Compound & System & Method & Remark & Pair potential V(r) at r = 1.6 Å [eV] & Pair potential V(r) at r = 1.8 Å [eV] & Pair potential V(r) at r = 2 Å [eV] & Pair potential V(r) at r = 2.2 Å [eV] \\
\hline
an isolated pair of neutral Pd and I atoms & lowest electronic state found, relative to the separate atoms & scalar-relativistic MP2 & not checked against measurements & 16.18 & 4.637 & 0.300 & -1.298 \\